Computed values

Crystal & Case & Functional & Remark & Result \\
\hline
Cl-covered Si(001)-2×1 & reaction GeH2(g) + Cl* → GeH2Cl* (insertion in a surface bond) at a surface Si atom, 2.36 nm² cell & r2SCAN+rVV10 & - & ZPE contribution to the surface reaction barrier Ea, referenced to the adsorbed reactant 0.00 eV; ZPE contribution to the saddle-point energy relative to the separated reactants 0.10 eV; zero-point vibrational contribution to ΔE_ads in the pre-reaction state 0.10 eV; zero-point energy correction to the reaction energy from the separated reactants to the product 0.15 eV \\
α-cristobalite SiO2(101) terminated by 4.9 non-geminal single silanol groups per nm² & reaction O-H* + Ir(MeCp)(chd) → O-Ir(chd)* + MeCpH (first ligand exchange; chd = 1,3-cyclohexadiene), 1.63 nm² cell & r2SCAN+rVV10 & - & ZPE contribution to the surface reaction barrier Ea, referenced to the adsorbed reactant -0.07 eV; ZPE contribution to the saddle-point energy relative to the separated reactants -0.07 eV; zero-point vibrational contribution to ΔE_ads in the pre-reaction state 0.00 eV; zero-point energy correction to the reaction energy from the separated reactants to the separated products -0.06 eV \\
bare anatase TiO2(101) & etch step CH3F(g) → CH3 (on 1 O) + F (on 1 Ti) (CH3F breaking its C-F bond), 1.16 nm² cell & r2SCAN+rVV10 & - & zero-point energy contribution to the activation energy from the adsorbed state -0.03 eV; change in zero-point energy from the separated reactants to the transition state 0.01 eV; change in zero-point energy on adsorption, before reaction 0.05 eV; zero-point energy correction to the reaction energy, from separated reactants to product 0.03 eV \\
clean (2×4)-reconstructed (001) surface of InP with mixed dimers & reaction GaCl3(g) → GaCl2* + Cl* (dissociative adsorption; GaCl2 goes to the P atom and Cl to the In atom) at the two atoms of one dimer (bare In and bare P), 2.77 nm² cell & r2SCAN+rVV10 & the saddle may be that of another motion & ZPE contribution to the surface reaction barrier Ea, referenced to the adsorbed reactant -0.01 eV; ZPE contribution to the saddle-point energy relative to the separated reactants 0.01 eV \\
biaxially strained H-covered Ge(001)-(2×1), ε = −1.5% & reaction H* + H* → H2(g) (recombinative desorption; both atoms leave one Ge atom) with both atoms from the first of two neighbouring top atoms that aren't dimerised (GeH-H and GeH-H), 2.48 nm² cell & r2SCAN+rVV10 & - & ZPE correction to the barrier -0.11 eV; zero-point correction to ΔE_rxn, to the separated products -0.13 eV \\
clean IrO2(110) & etch step CHF3(g) → CHF (on 1 O) + 2 F (each on 1 Ir) (CHF3 breaking its C-F bond), 1.20 nm² cell & r2SCAN+rVV10 & a structure isn't fully relaxed & zero-point energy contribution to the activation energy from the adsorbed state -0.07 eV; change in zero-point energy from the separated reactants to the transition state -0.03 eV \\
clean Si(001)-2×1, strained by −1.5% in its plane & reaction Sn (second layer) + Si (top layer) → Sn (top layer) + Si (second layer) (direct exchange between the top two layers; the two bonded atoms swap places directly, with no adatom or vacancy to help), 2.29 nm² cell & r2SCAN+rVV10 & a bare dimer is flat rather than buckled in some state; a structure isn't fully relaxed; its electronic state is in doubt & ZPE correction to the barrier -0.04 eV \\
H-terminated AlN(000-1) & reaction In(CH3)3(g) + H* → In(CH3)2* + CH4(g) (exchange with a surface group; the molecule's C atom bonds to the surface group's H atom, and the rest of the molecule stays on the surface) at a surface N atom, H on three top atoms in four, 1.00 nm² cell & r2SCAN+rVV10 & - & ZPE contribution to the surface reaction barrier Ea, referenced to the adsorbed reactant -0.14 eV; ZPE contribution to the saddle-point energy relative to the separated reactants -0.08 eV; zero-point vibrational contribution to ΔE_ads in the pre-reaction state 0.06 eV; zero-point energy correction to the reaction energy from the separated reactants to the separated products 0.00 eV \\